Q: What does DFT-PBE give for a Hf-for-Y substitution (Hf$_{Y}$) in orthorhombic YC$_{2}$ (Immm) (doped at 1 in 8, biaxially strained by +1% in the (100) plane)?
A: The substitution energy is 1.1 eV.

Task: estimate the DFT-PBEsol result for the (11$\bar{2}$0) trigonal Ga$_{2}$NAs surface (P3m1) (thickness t = 5.4 Å).
Answer: electron affinity χ 4.5 eV

Task: estimate the DFT-PBE result for orthorhombic SnGeSi$_{4}$ (C222$_{1}$) (remark: doubtful: it includes the strain energy of another functional's geometry).
Answer: ΔH$_{f}$ 0.1 eV/atom

Q: What does DFT-PBE give for a P-for-S substitution (P$_{S}$) (site 2 of 3) in hexagonal α-Al$_{2}$S$_{3}$ (site fraction 1/18)?
A: The substitution energy is 2.5 eV.

Q: What does DFT-PBE give for tetragonal IrCoSi$_{4}$ (P4/mmm)?
A: The unit-cell edge length a is 3.844 Å, the unit cell dimension c is 5.750 Å, the D$_{calc}$ is 7.102 g cm⁻³, the nearest-neighbor distance averaged over all atoms is 2.352 Å and the shortest interatomic contact is 2.327 Å.

Q: What does rev-vdW-DF2 give for monoclinic Si$_{2}$GeSn (Cm)?
A: The theoretical band-gap energy is 0.0 eV.

Task: estimate the AM05 result for the neutral Ni vacancy (V$_{Ni}$) in Ni3Sn-type Ni$_{3}$Zr (in the nickel-rich limit, using a cell of 24 atoms) (remark: doubtful: it includes the strain energy of another functional's geometry).
Answer: defect formation enthalpy ΔH$_{f}$ 1.9 eV

Q: What does WC give for the (11$\bar{2}$0) trigonal SnSiGe$_{2}$ surface (P3m1) (6.2 Å film with H-terminated surfaces)?
A: The theoretical smallest valence-to-conduction band gap at the same k-point is 2.272 eV.

Q: What does PBE+D3(BJ) give for a neutral interstitial N atom (N$_{i}$) in 2H-TaS$_{2}$ (supercell of 24 atoms)?
A: The DOS within ~0.4 eV of E$_{F}$ is 0.424 states/eV per atom.

Q: What does DFT-PBE give for orthorhombic Al$_{4}$Ni$_{2}$NbTi (Pmm2)?
A: The DOS within ~0.4 eV of E$_{F}$ is 0.777 states/eV per atom.

Task: estimate the DFT-PBE result for Mg substituting for In in LuAu2In (Fm-3m) (1 in 8).
Answer: DOS within ~0.4 eV of E$_{F}$ 0.392 states/eV per atom

Q: What does DFT-PBE give for the (001) monoclinic Sn$_{2}$GeSi surface (C2/m) (7.5 Å film with H-terminated surfaces)?
A: The electron affinity χ is 4.1 eV.